Simulation summary

[PBEsol ΔSCF on r²SCAN+rVV10 geometries] amorphous InGaZnO4 with 6.9 OH per nm², N atom (in C4H13N2OTi; bonded to 2 C and Ti, and to Ga of the surface) of the adsorbed product of the step O-Ti(NMe2)3* + H2O → O-Ti(NMe2)2(OH)* + HNMe2 (earlier: Ti(NMe2)4 binds at O-H and loses NMe2 as HNMe2), coverage 0.86 per nm² (remark: its lab check passed, but had no case like this; one small patch, and a learned potential made the glass; the surface is metastable, as it has a lower form; the product may have lower forms): N 1s BE (vs. E_vac of the adsorbate-free surface, one-point calibration to experiment) = 403.36 eV
[r²SCAN+rVV10] Be-Hf codoped zincblende AlN with 8.33% and 8.33% of the cations replaced, respectively, stress-free, one quasi-random Al40Be4Hf4N48 cell: mean net Bader charge of Al = 2.49 e, mean net Bader charge of Hf = 2.29 e, mean net Bader charge of Be = 1.73 e, mean net Bader charge of N = -2.41 e
[rev-vdW-DF2] AcBbA BcCaB → AcBbA CaAbC slide of an α-In₂Se₃-type In₂S₃ bilayer, upper layer fourfold side down, lower fourfold side up, at -2% biaxial strain, sites lettered from the bottom, anions in capitals (remark: not checked against measurements): monolayer (1L) 2D stiffness C11 = 85.8 N/m, monolayer (1L) 2D stiffness C12 = 36.1 N/m
[r²SCAN+rVV10//rev-vdW-DF2] MoOCl₃ on Si-precovered (17.7 nm⁻²), Si-terminated Mo₃Si(110), 1.35 nm² cell (remark: the same calculation in rev-vdW-DF2 missed its lab check on clean surfaces; the surface itself rearranges; an adsorbed state may be short-lived; the search may have missed a lower arrangement of the layer): E_ads (negative if bound) = -2.79 eV, adsorption energy relative to that on the clean surface (positive = destabilized) = 0.46 eV
[RPBE//r²SCAN+rVV10] fluorinated anatase TiO2(101), with 5.2 terminal F and 5.2 bridging F per nm², after replacing 1.7 O per nm² by 2 F each, reaction O(surface) + 2 HF(g) → 2 F(surface) + H2O(g), 1.16 nm² cell (remark: not checked against measurements; a rebuilt layer, which a real surface needn't reach): integral reaction energy at this coverage, averaged from zero coverage = -0.71 eV, average reaction energy from 0.9 per nm² to this coverage = -1.08 eV
[rev-vdW-DF2//r²SCAN+rVV10] Cl-substituted α-Al₂O₃(11̄02) (initially bare, 4.1 O replaced per nm², 2 Cl per replaced O), 1.22 nm² cell (remark: a rebuilt layer, which a real surface needn't reach): E_vac(modified) − E_vac(unmodified), each relative to the potential deep in the slab = 1.54 eV
[DFT-HSE06] an O vacancy with 2 N in place of 2 O beside it near the interface of amorphous Al2O3 on amorphous InGaZnO4, 6.4 Å into the amorphous InGaZnO4 from interface 1 (remark: one site in one model; a nearby site is lower; a lower state of another sort isn't counted; includes a wider rearrangement of the stack; an unsure charge correction; this method missed its lab check): (+6/+5) charge transition level above the VBM of amorphous InGaZnO₄ = 1.22 eV
[r²SCAN+rVV10] vacuum-separated Hf₀.₅Zr₀.₅O₂ (1̄11) slab containing 6 cation layers and constructed from the monoclinic structure (space group P21/c), Hf and Zr in alternate planes, bare, doped with 1 Ta for Hf and 1 N for O per 44 Å² cell, dopants in the second cation layer (remark: not checked against measurements): min. Ta–N dist. = 2.04 angstrom, bond-vector change averaged over bonds far from the dopants = 0.01 angstrom
[DFT-r2SCAN] P substituting for Si at the coincidence interface of C54 TiSi₂(001) with Ta-terminated WC-type TaN(0001), substituting for Si 3.3 Å from the interface plane, one solute atom per 1.38 nm², matched at 7:19 surface cells, rotated by 4.2°, TaN strained by -1.2% and -1.8%, with a the shortest axis and c the longest (remark: not checked against measurements; an idealized interface, with no sites tried inside the TaN; the host has moments that may be an artifact): impurity segregation energy with respect to a substitutional lattice site in bulk TiSi₂ (negative if bound) = -0.18 eV
[rev-vdW-DF2] Ta(CH₃O)₂(NH₂)* → Ta(CH₃O)(NH₂)* + CH₃O* on the N-terminated ε-TaN(101̄1) surface (remark: this method missed its lab check): activation barrier relative to the adsorbed reactant = 0.53 eV
[DFT-HSE06] zinc-blende GaAs [F-43m], Pt on Ga's site, charge -2, spin 1/2, about Cs symmetry, nucleus: Ga with 4 As at 2.43 to 2.47 Å, 3.84 Å from the atom with the most spin, mean of 2 alike (remark: the isotropic part lacks core polarization): isotropic hyperfine parameter a(⁶⁹Ga) = 126 MHz, ⁶⁹Ga anisotropic hyperfine parameter b (A∥ = a + 2b) = 5.32 MHz
[transition-state theory on PBEsol with r²SCAN+rVV10's prefactor] single sodium atom on the (100) face of tungsten (remark: the same calculation in r2SCAN+rVV10 missed its lab check on barriers): per-path rate constant for hopping in the direction with the second-lowest barrier at 25 °C = 3.2e+09 s⁻¹, per-path rate constant for hopping in the direction with the second-lowest barrier at 100 °C = 1.2e+10 s⁻¹, per-path rate constant for hopping in the direction with the second-lowest barrier at 250 °C = 5.2e+10 s⁻¹
[harmonic transition-state theory on optB88-vdW//rev-vdW-DF2] reaction HfCp2N* → HfCpN* + (Cp)* on Hf/N-terminated HfN(100) (remark: the same calculation in rev-vdW-DF2 missed its lab check on barriers; an adsorbate's ring lies on the surface, and has nearly left its metal): log10(k_1/s⁻¹), forward step, T = 200 °C = 9.3, log10(k_1/s⁻¹), forward step, T = 300 °C = 10.0, log10(k_1/s⁻¹), forward step, T = 400 °C = 10.5
[HSE06 on r²SCAN geometries] amorphous Ga2O3, Ga atom (neighbours O at 1.84, 1.86, 1.90 and 1.93 Å; nearest metal Ga at 2.84 Å; 2.55 Å from the defect) at an O vacancy (charge +2; the missing O was bonded to 3 Ga; nearest metals Ga at 2.3 Å, Ga at 2.3 Å, Ga at 2.5 Å, Ga at 3.1 Å and Ga at 3.1 Å) (remark: such values missed their lab check; a learned potential made the glass): ⁷¹Ga quadrupole coupling constant (C_Q) = 29.5 MHz, EFG asymmetry parameter η = 0.50
[DFT-r2SCAN] IrO₂ [P4₂/mnm], vacancy-mediated migration of germanium, on Ir's site, paired with a vacancy of Ir (remark: this method missed its lab check): activation energy of diffusion at a fixed vacancy concentration = 4.89 eV
[DD-RSH-CAM] ordered GeSe₀.₇₅S₀.₂₅ [P1̄], tantalum substituting for germanium (Ta_Ge), an ordered alloy, on the 2i site with 1 S + 2 Se neighbours at a mean 2.53 Å: shortest Ta–S bond length, q = +3 = 2.21 angstrom, Ta displacement from the ideal lattice site, charge state +3 = 0.50 angstrom, shortest Ta–S bond length, q = +2 = 2.37 angstrom, Ta displacement from the ideal lattice site, charge state +2 = 0.47 angstrom, shortest Ta–S bond length, q = +1 = 2.47 angstrom, Ta displacement from the ideal lattice site, charge state +1 = 0.55 angstrom
[CCSD(T)//ωB97X-D3(BJ)] gas-phase dissociative ionization e⁻ + MoCl2(PMe3) → MoCl2 + PMe3⁺ + 2 e⁻ (remark: not checked against measurements): E_th (thermochemical, 0 K) = 9.65 eV
[DFT-r2SCAN] GaSb [F4̄3m], in tension along [100], other stresses relaxed (remark: on a k-mesh that may miss the band edges): theoretical energy gap E_g at tensile strain ε = 12.5% = 0.00 eV, theoretical energy gap E_g at tensile strain ε = 15% = 0.00 eV, theoretical energy gap E_g at tensile strain ε = 17.5% = 0.00 eV, theoretical energy gap E_g at tensile strain ε = 20% = 0.00 eV, theoretical energy gap E_g at tensile strain ε = 22.5% = 0.00 eV, theoretical energy gap E_g at tensile strain ε = 25% = 0.00 eV
[optB88-vdW//rev-vdW-DF2] SiI₃OH(a) → SiI₃(a) + OH(a) at the Si-terminated Mo₅Si₃(110) surface (remark: the same calculation in rev-vdW-DF2 missed its lab check; an adsorbed state has a lower form, perhaps behind a barrier; the path may rise further; only an estimate, as no saddle converged): activation barrier relative to the adsorbed reactant = 0.19 eV
[RPBE + transition-state theory with a kT/h prefactor] Si DB backed by three O atoms near the Si(110)/SiO₂ interface, 4.3 Å into the amorphous SiO2 from interface 2, total charge 0, reaction: Si-H + HF → Si-F + H2 (remark: one path at one site in one model; not checked against measurements): log10 of the backward rate constant in s⁻¹, including ZPE correction, at 125 °C = -19.1, log10 of the backward rate constant in s⁻¹, including ZPE correction, at 400 °C = -5.8
[transition-state theory with Eckart tunneling on ωB97M-V//ωB97X-D3(BJ)] the gas-phase protolysis Ti(OH)2Cl2 + H2O → Ti(OH)3Cl + HCl (remark: this method missed its lab check on rates): log10 of the high-pressure-limit rate constant (cm³ molecule⁻¹ s⁻¹) at 100 °C = -17.5, log10 of the high-pressure-limit rate constant (cm³ molecule⁻¹ s⁻¹) at 200 °C = -16.7, log10 of the high-pressure-limit rate constant (cm³ molecule⁻¹ s⁻¹) at 300 °C = -16.1, log10 of the high-pressure-limit rate constant (cm³ molecule⁻¹ s⁻¹) at 400 °C = -15.6
[RPBE on r²SCAN geometries] substitutional phosphorus on an ruthenium site in a-Ru₅₀Ta₅₀, mean over sites (remark: not checked against measurements; a learned potential made the glass; only 2 sites gave a value; sites were chosen for an easy hop of the host's atom): binding energy with an adjacent ruthenium vacancy, positive when binding is favorable = 0.10 eV, migration energy for exchange with a neighbouring Ru vacancy = 0.56 eV
[LAK on r²SCAN geometries] amorphous oxide of In and Zn in the atomic ratio 1:5, O atom (bonded to 4 Zn; 3.55 Å from the defect) at an O vacancy holding one H (charge +1; as H on metal; the missing O was bonded to 1 In and 3 Zn; nearest metals Zn at 2.0 Å, Zn at 2.2 Å, In at 2.6 Å, Zn at 2.7 Å and Zn at 3.2 Å) (remark: such values missed their lab check; a learned potential made the glass; the sign means little, as η is near 1): ¹⁷O quadrupole coupling C_Q (eQV_zz/h) = -1.43 MHz
[PBEsol ΔSCF on r²SCAN geometries] 4H-SiC [P6₃mc], interstitial silver (Agᵢ), 4H polytype, charge +1, atom: C with 4 Si at 1.82 to 2.07 Å and 1 Ag at 2.11 Å, 2.1 Å from the defect (remark: such values missed their lab check): C 1s core-level shift relative to the same site in the perfect crystal = 0.68 eV, C 1s core-level binding energy shift relative to the average over C sites in the perfect crystal = 0.65 eV